## Ag2InSe2S (Cc)
r²SCAN+rVV10 results
shear modulus: 8.2 GPa
Young's modulus: 23.6 GPa
Poisson ratio: 0.43
density: 5.62 g/cm³
hydrostatic bulk modulus: 57.4 GPa
universal anisotropy index: 3.2